cubic yttrium sesquioxide, Ge at the Y position paired with a vacancy on the O sublattice (Ge$_\text{Y}$–V$_\text{O}$), charge -2, spin 1/2, on the Y site with 6 O at a mean 2.28 Å, about C1 symmetry, nucleus: Y with 5 O at 2.23 to 2.29 Å, 3.24 Å from the atom with the most spin by hybrid DFT (HSE06) => ∫(ρ↑ − ρ↓) dV over the atom's Voronoi cell 0.034 electrons, s-orbital spin population in the atom's PAW sphere 0.002 electrons, p-projected spin magnetization within the atom's PAW sphere 0.009 electrons, d-projected spin magnetization within the atom's PAW sphere 0.014 electrons, f-electron spin density integrated over the atomic PAW sphere 0.002 electrons
4H-carborundum, Al at the Si position paired with F at the C position (Al$_\text{Si}$–F$_\text{C}$), 4H polytype, charge +1, spin 1/2, on the hexagonal site of Si and the quasi-cubic site of C, about Cs symmetry, nucleus: Si with 4 C at 1.87 to 1.89 Å, 3.08 Å from the atom with the most spin by DD-PBE0 on HSE06 geometries (remark: this charge is never the stable one) => ∫(ρ↑ − ρ↓) dV over the atom's Voronoi cell 0.010 electrons